La2Mg16Ru (R3m, #160), 99Ru Mössbauer spectroscopy by r2SCAN -> ruthenium isomer shift referenced to metallic ruthenium -0.59 mm/s, electric quadrupole interaction parameter eQV_zz for ruthenium 1.27 mm/s, principal component of the electric field gradient at the ruthenium site 16.4 ×10²¹ V/m², asymmetry parameter of the electric field gradient at Ru 0.00
ScMgRu (Cmcm, #63), 99Ru Mössbauer spectroscopy by r2SCAN -> ruthenium isomer shift referenced to metallic ruthenium -0.22 mm/s, electric quadrupole interaction parameter eQV_zz for ruthenium 0.44 mm/s, principal component of the electric field gradient at the ruthenium site 5.64 ×10²¹ V/m², asymmetry parameter of the electric field gradient at Ru 0.46
La6RuPdPt2 (R3, #146), 99Ru Mössbauer spectroscopy by r2SCAN -> ruthenium isomer shift referenced to metallic ruthenium 0.33 mm/s, electric quadrupole interaction parameter eQV_zz for ruthenium -0.30 mm/s, principal component of the electric field gradient at the ruthenium site -3.83 ×10²¹ V/m², asymmetry parameter of the electric field gradient at Ru 0.00
U2RuC2 (I4/mmm, #139), 99Ru Mössbauer spectroscopy by r2SCAN -> ruthenium isomer shift referenced to metallic ruthenium -0.05 mm/s, electric quadrupole interaction parameter eQV_zz for ruthenium -1.26 mm/s, principal component of the electric field gradient at the ruthenium site -16.3 ×10²¹ V/m², asymmetry parameter of the electric field gradient at Ru 0.00
Ho2Ru2O7 (Fd-3m), 99Ru Mössbauer spectrum by r2SCAN -> ruthenium isomer shift referenced to metallic ruthenium -0.24 mm/s, electric quadrupole interaction parameter eQV_zz for ruthenium -1.19 mm/s, principal component of the electric field gradient at the ruthenium site -15.3 ×10²¹ V/m², asymmetry parameter of the electric field gradient at Ru 0.04
PdRuO4 (Cmmm, #65), 99Ru Mössbauer spectroscopy by r2SCAN -> ruthenium isomer shift referenced to metallic ruthenium -0.16 mm/s, electric quadrupole interaction parameter eQV_zz for ruthenium 0.64 mm/s, principal component of the electric field gradient at the ruthenium site 8.27 ×10²¹ V/m², asymmetry parameter of the electric field gradient at Ru 0.41
RuRh2PtGa4 (R-3m, #166), 99Ru Mössbauer spectroscopy by r2SCAN -> ruthenium isomer shift referenced to metallic ruthenium -0.68 mm/s, electric quadrupole interaction parameter eQV_zz for ruthenium -0.14 mm/s, principal component of the electric field gradient at the ruthenium site -1.84 ×10²¹ V/m², asymmetry parameter of the electric field gradient at Ru 0.00
ScRuIrSi2 (I-4m2), 99Ru Mössbauer spectrum by r2SCAN -> ruthenium isomer shift referenced to metallic ruthenium -0.32 mm/s, electric quadrupole interaction parameter eQV_zz for ruthenium 0.20 mm/s, principal component of the electric field gradient at the ruthenium site 2.52 ×10²¹ V/m², asymmetry parameter of the electric field gradient at Ru 0.00
Sc4MgRuGa2 (R-3m, #166), 99Ru Mössbauer spectroscopy by r2SCAN -> ruthenium isomer shift referenced to metallic ruthenium 0.16 mm/s, electric quadrupole interaction parameter eQV_zz for ruthenium 0.49 mm/s, principal component of the electric field gradient at the ruthenium site 6.37 ×10²¹ V/m², asymmetry parameter of the electric field gradient at Ru 0.00
Sc5RuAl4 (P4/mmm, #123), 99Ru Mössbauer spectroscopy by r2SCAN -> ruthenium isomer shift referenced to metallic ruthenium -0.09 mm/s, electric quadrupole interaction parameter eQV_zz for ruthenium 0.03 mm/s, principal component of the electric field gradient at the ruthenium site 0.42 ×10²¹ V/m², asymmetry parameter of the electric field gradient at Ru 0.00
CaRu2Ge2 (Fddd, #70), 99Ru Mössbauer spectroscopy by r2SCAN -> ruthenium isomer shift referenced to metallic ruthenium -0.38 mm/s, electric quadrupole interaction parameter eQV_zz for ruthenium 0.71 mm/s, principal component of the electric field gradient at the ruthenium site 9.19 ×10²¹ V/m², asymmetry parameter of the electric field gradient at Ru 0.01
BaLa3Ru (C2/m), 99Ru Mössbauer spectrum by r2SCAN -> ruthenium isomer shift referenced to metallic ruthenium 0.24 mm/s, electric quadrupole interaction parameter eQV_zz for ruthenium 0.57 mm/s, principal component of the electric field gradient at the ruthenium site 7.32 ×10²¹ V/m², asymmetry parameter of the electric field gradient at Ru 0.85
La2RuPt3Si4 (P-4m2, #115), 99Ru Mössbauer spectroscopy by r2SCAN -> ruthenium isomer shift referenced to metallic ruthenium -0.40 mm/s, electric quadrupole interaction parameter eQV_zz for ruthenium -0.32 mm/s, principal component of the electric field gradient at the ruthenium site -4.07 ×10²¹ V/m², asymmetry parameter of the electric field gradient at Ru 0.00
MoNi4Ru (C2/m), 99Ru Mössbauer spectrum by r2SCAN -> ruthenium isomer shift referenced to metallic ruthenium 0.03 mm/s, electric quadrupole interaction parameter eQV_zz for ruthenium -0.15 mm/s, principal component of the electric field gradient at the ruthenium site -1.99 ×10²¹ V/m², asymmetry parameter of the electric field gradient at Ru 0.68
NaGd2RuO6 (P2_1/c, #14), 99Ru Mössbauer spectroscopy by r2SCAN -> ruthenium isomer shift referenced to metallic ruthenium 0.08 mm/s, electric quadrupole interaction parameter eQV_zz for ruthenium 0.17 mm/s, principal component of the electric field gradient at the ruthenium site 2.15 ×10²¹ V/m², asymmetry parameter of the electric field gradient at Ru 0.57
CrRu3 (P63/mmc), 99Ru Mössbauer spectrum by r2SCAN -> ruthenium isomer shift referenced to metallic ruthenium 0.05 mm/s, electric quadrupole interaction parameter eQV_zz for ruthenium 0.03 mm/s, principal component of the electric field gradient at the ruthenium site 0.41 ×10²¹ V/m², asymmetry parameter of the electric field gradient at Ru 0.49
La2CoRu2 (Immm, #71), 99Ru Mössbauer spectroscopy by r2SCAN -> ruthenium isomer shift referenced to metallic ruthenium 0.09 mm/s, electric quadrupole interaction parameter eQV_zz for ruthenium -0.85 mm/s, principal component of the electric field gradient at the ruthenium site -11.0 ×10²¹ V/m², asymmetry parameter of the electric field gradient at Ru 0.39
NbRuIrPt (Pmmm, #47), 99Ru Mössbauer spectroscopy by r2SCAN -> ruthenium isomer shift referenced to metallic ruthenium -0.18 mm/s, electric quadrupole interaction parameter eQV_zz for ruthenium -0.18 mm/s, principal component of the electric field gradient at the ruthenium site -2.31 ×10²¹ V/m², asymmetry parameter of the electric field gradient at Ru 0.83
Sc2RuPdGa4 (Amm2, #38), 99Ru Mössbauer spectroscopy by r2SCAN -> ruthenium isomer shift referenced to metallic ruthenium -0.29 mm/s, electric quadrupole interaction parameter eQV_zz for ruthenium 0.17 mm/s, principal component of the electric field gradient at the ruthenium site 2.14 ×10²¹ V/m², asymmetry parameter of the electric field gradient at Ru 0.25
Y3Ru2Ga (P4/mmm, #123), 99Ru Mössbauer spectroscopy by r2SCAN -> ruthenium isomer shift referenced to metallic ruthenium -0.16 mm/s, electric quadrupole interaction parameter eQV_zz for ruthenium 0.13 mm/s, principal component of the electric field gradient at the ruthenium site 1.63 ×10²¹ V/m², asymmetry parameter of the electric field gradient at Ru 0.00
SrCaRu (C2/m, #12), 99Ru Mössbauer spectroscopy by r²SCAN+rVV10 -> ruthenium isomer shift referenced to metallic ruthenium 0.29 mm/s, electric quadrupole interaction parameter eQV_zz for ruthenium 0.71 mm/s, principal component of the electric field gradient at the ruthenium site 9.20 ×10²¹ V/m², asymmetry parameter of the electric field gradient at Ru 0.24
Ce2CoRu (Pmmn), 99Ru Mössbauer spectrum by r2SCAN -> ruthenium isomer shift referenced to metallic ruthenium -0.10 mm/s, electric quadrupole interaction parameter eQV_zz for ruthenium -1.66 mm/s, principal component of the electric field gradient at the ruthenium site -21.5 ×10²¹ V/m², asymmetry parameter of the electric field gradient at Ru 0.45
RuRh2Al3 (P4/mmm), 99Ru Mössbauer spectrum by r2SCAN -> ruthenium isomer shift referenced to metallic ruthenium -0.41 mm/s, electric quadrupole interaction parameter eQV_zz for ruthenium 0.33 mm/s, principal component of the electric field gradient at the ruthenium site 4.22 ×10²¹ V/m², asymmetry parameter of the electric field gradient at Ru 0.00
Y4RuAg3 (P4/mmm, #123), 99Ru Mössbauer spectroscopy by r2SCAN -> ruthenium isomer shift referenced to metallic ruthenium -0.13 mm/s, electric quadrupole interaction parameter eQV_zz for ruthenium 0.18 mm/s, principal component of the electric field gradient at the ruthenium site 2.37 ×10²¹ V/m², asymmetry parameter of the electric field gradient at Ru 0.00